Calculated properties

Within HISS, a Si vacancy with added 3 H near the interface of HfO2/SiO2 on Si0.75Ge0.25(001) strained to Si (3.1 Å into the Si0.75Ge0.25 from interface 1, the upper (001) face of Si0.75Ge0.25 against SiO2) (remark: one site in one model; a nearby site is lower; a lower state of another sort isn't counted; not checked against measurements) is found to have a passivation reaction energy (negative if exothermic) exchanging atoms with H2 molecules (Fermi level at mid-gap of Si0.75Ge0.25) of -3.02 eV. The recoil ejection of AlCl2 from the surface of aluminum (111) (clean starting surface, added chlorine coverage 7.3 nm⁻²) (AlCl2 with 2 Al-Cl bonds to the surface given a translational kick straight out along the normal, its Al starting 2.07 Å under the highest atom, in a 0.83 nm² cell at 0 K) was studied in r2SCAN molecular dynamics (remark: not checked against measurements; the fragment may still share charge with the slab where its flight was stopped), where its outward kinetic energy left to the AlCl4 once it has escaped (estimated after a recoil of 6.847 eV) equals 0.09 eV. Within r²SCAN, oxygen vacancy near the Al2SiO5/GaN(0001) interface (1.1 Å into the amorphous Al2SiO5 from interface 2, the N face, (000-1), of GaN against Al2SiO5, total charge 0, reaction: among the atoms of the O vacancy + H2, a step that breaks Al-Si and H-H and forms Al-H, Al-H, Al-H, O-Si and Si-H) (remark: one path at one site in one model; a more direct path may be much lower; not checked against measurements) is found to have an energy of the transition state relative to the neutral site alone and H2 in the gas of 1.99 eV. a free-standing (100) film of 6 cation layers cut from polar orthorhombic (Pca21) Hf0.5Zr0.5O2 (polar axis c, Hf and Zr in alternate planes, 1×2 cell, bare, doped with 1 Ce for Hf per 51 Å² cell, dopants in the outermost cation layer at the face with the lower vacuum level before doping) was studied in r2SCAN+rVV10 (remark: not checked against measurements; the doped film is only metastable; includes a lasting rearrangement of the host), where its solution energy (taking up fluorite CeO2 and giving off monoclinic HfO2) equals -0.267 eV per Ce and its change on doping in the vacuum-level step (face with the higher vacuum level before doping minus face with the lower vacuum level before doping) equals 0.36 eV. Within r²SCAN, an O atom (bonded to 3 Ga; 3.60 Å from the defect) at interstitial H (charge -1; as H on metal; nearest metals Ga at 1.6 Å, Ga at 2.0 Å, Ga at 2.7 Å, Ga at 2.9 Å and Ga at 2.9 Å) in amorphous Ga2O3 (remark: such values missed their lab check; a learned potential made the glass; usually not the lowest form at this charge) is found to have a quadrupole coupling C_Q of ¹⁷O of 5.18 MHz and a field-gradient asymmetry η of 0.55. The reaction O-Mn(iPr-amd)* + NH3 → O-Mn(NH2)* + HiPr-amd (co-reactant's ligand exchange; following O-H* + Mn(iPr-amd)2 → O-Mn(iPr-amd)* + HiPr-amd; the grafted Mn is bonded to one O and one OH of the surface; iPr-amd = N,N'-diisopropylacetamidinato) on hydroxylated α-cristobalite SiO2(101) with 4.9 single silanols per nm² (lateral cell area of 1.63 nm²) was studied in transition-state theory on r2SCAN+rVV10 (remark: this method missed its lab check on barriers; a barrierless path may exist), where its log10 of the rate of crossing the barrier in s⁻¹ (from the gas at 1 Torr, per free site, 200 °C) equals 2.0, its log10 of the rate of crossing the barrier in s⁻¹ (from the gas at 1 Torr, per free site, 300 °C) equals 2.0, its log10 of the rate of crossing the barrier in s⁻¹ (from the gas at 1 Torr, per free site, 400 °C) equals 2.0, its log10 of the rate constant of crossing the barrier in s⁻¹ (from the adsorbed state, 100 °C) equals 1.7, its log10 of the rate constant of crossing the barrier in s⁻¹ (from the adsorbed state, 200 °C) equals 3.9 and its log10 of the rate constant of crossing the barrier in s⁻¹ (from the adsorbed state, 300 °C) equals 5.4. CH3* on Mo(321) at an acac precoverage of 1.8 nm⁻² (1.67 nm² cell, acac: acetylacetonate) was studied in r2SCAN+rVV10//rev-vdW-DF2 (remark: the same calculation in rev-vdW-DF2 missed its lab check on clean surfaces; the layer has a lower arrangement that the search missed), where its adsorption energy (negative if bound) equals -2.80 eV. A silicon-vacancy complex (V_C–Si_C) in C [Fd-3m] (charge -1, spin 1/2, about C2h symmetry, nucleus: C with 4 C at 1.53 to 1.55 Å, 2.47 Å from the atom with the most spin, mean of 4 alike) was studied in r2SCAN on HSE06 geometries (remark: in a test radical the isotropic part was over 25% off the all-electron value), where its isotropic ¹³C hyperfine coupling a equals 6.94 MHz and its axial ¹³C hyperfine coupling b (A∥ = a + 2b) equals 2.13 MHz. Within HSE, a near-interface oxygen interstitial in SiO2/4H-SiC(11-20) (0.8 Å into amorphous SiO2 from interface 1, bonded to 2 Si at charge +1 and to 2 Si at charge -2, E_F at the VBM of 4H-SiC, relative to O2 molecules) (remark: one site in one model; the defect moves or rebonds away from this site; not checked against measurements) is found to have a formation energy (charge 0) of 0.67 eV. Diffusion of interstitial sulfur in TiSi [Pnma] was studied in r²SCAN (remark: not checked against measurements), where its migration barrier for diffusion along [010] (without zero-point energy) equals 1.47 eV and its migration barrier for diffusion along [010] (with zero-point energy) equals 1.46 eV. Within binary-encounter-Bethe (BEB) theory on G0W0 levels//ωB97X-D3(BJ), gaseous NiF(dmamp) (name: (1-dimethylamino-2-methyl-2-propoxo)fluoronickel) (remark: not checked against measurements) is found to have a total electron-impact ionization cross section at 70 eV of 24.1 Å², a total electron-impact ionization cross section at 100 eV of 24.5 Å², a total electron-impact ionization cross section at 200 eV of 20.9 Å², a total electron-impact ionization cross section at 500 eV of 13.1 Å² and a total electron-impact ionization cross section at 1000 eV of 8.21 Å². Within r2SCAN+rVV10//rev-vdW-DF2, MoCl5 on Si-terminated tetragonal MoSi2(112) with 6.5 CH3 nm⁻² preadsorbed (lateral cell area: 1.24 nm²) (remark: the same calculation in rev-vdW-DF2 missed its lab check on clean surfaces; the surface itself rearranges; includes a transfer of charge that depends on the cell, and is probably overstated; it may split as it lands; the layer has a lower arrangement that the search missed; may include a further rebuilding of the surface) is found to have an adsorption energy (negative if bound) of -1.69 eV. Within ωB97M-V//ωB97X-D3(BJ), the ligand-exchange pathway from WH(CH3)5 + AlH3 to WH2(CH3)4 + AlH2(CH3) in the gas phase (remark: not checked against measurements) is found to have a reaction enthalpy at 298 K of -52.6 kJ/mol, a Gibbs energy of reaction at 100 °C and 1 bar of -66.4 kJ/mol, a Gibbs energy of reaction at 200 °C and 1 bar of -69.5 kJ/mol, a Gibbs energy of reaction at 300 °C and 1 bar of -72.5 kJ/mol and a Gibbs energy of reaction at 400 °C and 1 bar of -75.4 kJ/mol. Within RPBE, an isolated Pb adatom on the bare TaC(100) surface (remark: the same calculation in r2SCAN+rVV10 missed its lab check on barriers) is found to have a hopping diffusion barrier in the easiest direction of 0.431 eV. silver cluster (n = 5) on a bare RuO2(110) substrate (putative global minimum, unreacted with the surface) was studied in GGA-PBEsol (remark: the same calculation in r2SCAN+rVV10 missed its lab check; the slab's magnetism may be an artefact), where its binding energy per atom against isolated adatoms (positive if bound) equals 0.81 eV, its energy to detach one atom as an isolated adatom equals 1.07 eV, its energy per atom relative to the bulk metal equals 0.64 eV, its binding energy per atom against free atoms (positive if bound) equals 2.45 eV and its energy to split into adsorbed clusters of 3 and 2 atoms equals 0.93 eV. the reaction Al(iPr-amd)I* → Al(iPr-amd)* + I* on Al-terminated Ni2Al3(10-11) (iPr-amd: N,N'-diisopropylacetamidinate) was studied in RPBE//rev-vdW-DF2 (remark: the top lies below the separated reactants or products), where its activation barrier from the adsorbed reactant equals -0.31 eV. zincblende ZnS with 8.33% Cd cation substitution (relaxed lattice parameters and positions (zero stress), one Zn44Cd4S48 SQS, no configurational averaging) was studied in r2SCAN+rVV10 (remark: not checked against measurements), where its energy relative to the wurtzite phase equals -5.3 meV per formula unit. The yttrium-phosphorus pair (Y_Zr–P_Si) in zircon-type ZrSiO4 (charge 0, C2v symmetry, local vibrational mode: the only one) was studied in PBEsol at r2SCAN's lattice (remark: its lab check passed, but had no case like this; may lie within the host's longitudinal optical band), where its harmonic wavenumber equals 1105 cm-1. The hydrogen-titanium pair (H_i–Ti_Si) in β-Si3N4 [P63/m] (overall spin moment 1 μB when the defect charge is -2, 0 μB when it is -3, metastable arrangement when it is -2) was studied in HSE (remark: a lower electronic state was found; the pair isn't bound at some charges; such values missed their lab check), where its emission width at 0 K (hole capture at charge -3) equals 0.67 eV. oxygen-vacancy–nitrogen complex near the interface of an amorphous SiO2 film on amorphous InGaZnO4 (at a depth of 3.3 Å in amorphous InGaZnO4 from interface 1) was studied in r²SCAN (remark: one site in one model; includes a wider rearrangement of the stack; a lower structure may be missing; the passivant doesn't stay bonded at the defect; an unsure charge correction; not checked against measurements), where its binding energy (positive if bound) relative to a free N atom (Fermi level at the VBM of amorphous InGaZnO4) equals 7.02 eV and its binding energy (positive if bound) relative to a free N atom (Fermi level at mid-gap of amorphous InGaZnO4) equals 4.76 eV. Within r²SCAN, Al_i at the 30° Si-core Shockley partial in the basal plane of SiC [P63mc] (4H polytype, Burgers vector 1/3⟨1-100⟩, line along ⟨11-20⟩, glide plane (0001), core structure: glide set, with its core atoms paired along the line, one defect per 12.3 Å of line) is found to have a distance from Al to its nearest atom (at the core, charge +3) of 1.99 Å, a Löwdin charge of Al (at the core, charge +3) of 0.96 e, a distance of its best site from the core's centre (charge +3) of 0.8 Å and an excess Voronoi volume of its best site in the clean core (charge +3) of 5.3 %. A carbon substitutional on titanium in tetragonal TiPbO3 [P4mm] was studied in DD-RSH-CAM, where its transition level below conduction band (0/-2) equals 0.36 eV. the aqueous oxidation of the Ge-Ge bond of GeH2(OH)-GeH3 (a cluster model of germanium) by H2SO5 (3 further explicit waters, etchant at 1 mol/L, its parts already together, multistep oxidation) was studied in r2SCAN-D4/SMD//B3LYP-D4 (remark: this method missed its lab check; the change with temperature is unreliable; B3LYP-D4 and ωB97M-V disagree, so the saddle may be misplaced; ωB97M-V's barriers for Ge and SiGe are far above those from measured etch rates), where its log10 of the Eyring rate per bond in s⁻¹ (80 °C, 1 mol/L of preassociated etchant) equals 2.8 and its log10 of the Eyring rate per bond in s⁻¹ (130 °C, 1 mol/L of preassociated etchant) equals 3.0. Within HSE, Nb on B's site in Al7BN8 [Cm] (an ordered alloy) (remark: less sure for a partly filled d or f shell; the carriers may be the host's own; a charge may not be stable; the host's gap may be too narrow) is found to have a transition level above valence band (0/-1) of 4.57 eV and a transition level below conduction band (0/-1) of 0.47 eV. Co(tmeda)Cl2 adsorbed on Si-terminated CoSi2(111) precovered with 6.1 Co per nm² (1.49 nm² cell, tmeda: tetramethylethylenediamine) was studied in rev-vdW-DF2 (remark: an adsorbed state may be short-lived), where its C-C bond length within the adsorbate equals 1.51 Å and its longest Co-Cl bond length within the adsorbate equals 2.60 Å. Within r²SCAN, the magnesium-beryllium pair (Mg_Al–Be_Al) in wurtzite AlN (energetically preferred configuration in each charge state) (remark: the pair may not be bound; its two charges lie on unlike sites or axes; not checked against measurements) is found to have a transition level above valence band (-1/-2) of 1.21 eV, a pressure coefficient of the transition level's height above the valence band (-1/-2) of 5 meV/GPa and a pressure coefficient of the transition level's depth below the conduction band (-1/-2) of 38 meV/GPa. Within rev-vdW-DF2, the band of the antisymmetric C-H stretch of CH3 bonded to N (2 modes per cell) at the reacting site before the step NMe2* + H* → HNMe2 (earlier: HNMe2 dissociates at a bond to H) on Rh(111) (clean) (A_cell = 1.0 nm²) (remark: not checked against measurements) is found to have an infrared intensity (per cell, field normal to the surface) of 0.0 km/mol. Within ωB97X-D3(BJ), the transition state for the gas-phase ligand-exchange reaction ZrCl4 + GeH4 → ZrHCl3 + GeH3Cl (on the singlet surface) is found to have a magnitude of the imaginary frequency of 212 cm-1, a Zr-Ge distance (additional bond between the two reactants) of 2.92 Å, a Zr-Ge Mayer bond order (additional bond between the two reactants) of 0.32, a Zr-H distance (additional bond between the two reactants) of 2.46 Å, a Zr-H Mayer bond order (additional bond between the two reactants) of 0.13 and a total Hirshfeld charge on the first reactant's atoms of -0.14 e. Within rev-vdW-DF2, the band of the bend of OH bonded to Hf (one mode per cell) at the reacting site after the step O-H* + O-Hf(OH)3* → (O)2Hf(OH)2* + H2O (earlier: HfCl4 binds at O-H and loses Cl as HCl, then H2O replaces the grafted group's Cl with OH, releasing HCl (three times)) on hydroxylated α-Al2O3(0001), with 15.3 bridging OH per nm² (1.4 nm² cell) (remark: not checked against measurements; the product may have lower forms) is found to have an infrared intensity (per cell, field normal to the surface) of 23 km/mol. The etch step (*Si)3SiBr + MeOH(g) → (*Si)3Si(OCH3) + HBr(g) (MeOH replacing Br) on (111)-oriented silicon in which every top surface atom carries one Br atom (1.15 nm² slab model) was studied in rev-vdW-DF2//r2SCAN+rVV10 (remark: not checked against measurements), where its adsorption energy before reaction (negative if bound) equals -0.22 eV, its reaction energy (from the separated reactants to the separated products) equals 0.09 eV, its reaction energy (from the separated reactants to the adsorbed products, before desorption) equals -0.12 eV and its desorption energy of the gaseous product equals 0.21 eV. Within r2SCAN on r2SCAN+rVV10 geometries, intact adsorbed EtSH on bare Si0.5Ge0.5(100), with buckled dimers (p(2×2)) (coverage 0.82 per nm²) (remark: one random arrangement of the alloy) is found to have a shift of the vacuum level by the adsorbate (relative to the adsorbate-free surface) of -0.68 eV. Interstitial H (charge -1; 1.1 Å into the amorphous Al2O3 from the interface; nearest its centre are H at 0.0 Å, Ga at 1.6 Å and Al at 2.3 Å) in a stack of amorphous Al2O3 film on a β-Ga2O3(-201) substrate was studied in PBEsol on HSE06 geometries (remark: atoms' shifts narrowly missed their lab check; one small model of the interface; the glass has partly ordered), where its initial-state Ga 2p binding-energy shift caused by the defect (one atom 1.6 Å from the defect's centre) equals -0.90 eV, its initial-state Al 2p binding-energy shift caused by the defect (one atom 2.3 Å from the defect's centre) equals -0.36 eV, its initial-state O 1s binding-energy shift caused by the defect (one atom 2.3 Å from the defect's centre) equals -0.44 eV, its initial-state Al 2p binding-energy shift caused by the defect (one atom 2.5 Å from the defect's centre) equals -0.34 eV, its initial-state O 1s binding-energy shift caused by the defect (one atom 2.5 Å from the defect's centre) equals -1.04 eV and its initial-state O 1s binding-energy shift caused by the defect (one atom 2.6 Å from the defect's centre, the 3rd highest in value of 3 sorts there) equals -0.98 eV.